DFT results

Al3O3N in the amorphous state, one N2 molecule, static, min.-energy site, 1 cell, d(center–nearest atom) = 2.53 Å in pristine glass, min. contact d(N···O) = 2.59 Å by r²SCAN+rVV10 (remark: a learned potential made the glass; bonds of the glass change; for the intact gas, which may also react with the glass) => Bader charge of the molecule -0.10 e, bond length in the molecule 1.114 Å, largest displacement of an atom of the glass 0.78 Å, strain energy of the glass 0.46 eV, strain energy that stays once the gas is removed 0.23 eV